Calculated properties

## WP (I41md)
HSE results
lowest q = 0 optical phonon frequency ν_opt (minus sign if imaginary): 118.2 cm⁻¹